DFT results

Calculations on Hf2ZrNi2Si3 in C2/m with r2SCAN+rVV10 yield a mean density of states in a window of roughly ±0.4 eV centred on E_F of 0.485 states/eV per atom. With HSE, we obtain for TiW2NbO8 in Pmm2 (remark: doubtful: it relaxed to a cell whose proportions differ from the given one's by over 8%) a mean density of states in a window of roughly ±0.4 eV centred on E_F of 0.327 states/eV per atom. With r²SCAN, we obtain for cobalt on the manganese site in VMnGaC in P-3m1 (1 in 8) a mean density of states in a window of roughly ±0.4 eV centred on E_F of 0.441 states/eV per atom, a spin polarization P close to the Fermi level of -25.46 %, a net μ_spin per cell of 16.42 Bohr magnetons and a max. atomic spin moment m_s of 2.532 Bohr magnetons. Calculations on ZrTaV4 in F-43m with optB88-vdW yield a mean density of states in a window of roughly ±0.4 eV centred on E_F of 1.563 states/eV per atom.